Crystal & Case & Functional & Shortest Ru–O bond length (central atom to ligand) [Å] & Longest Ru(center)–O(ligand) distance [Å] & Distance from central Ru to ligand C [Å] & O-Ru-O bond angle (min.) [°] & Widest angle at ruthenium between two Ru–O bonds [°] & Smallest O-Ru-cod angle [degrees] \\
\hline
gaseous Ru(acac)2(cod)⁺ & doublet, cation of: bis(acetylacetonato)(1,5-cyclooctadiene)ruthenium & ωB97X-D3(BJ) & 1.973 & 2.031 & 2.295 & 83 & 169 & 95 \\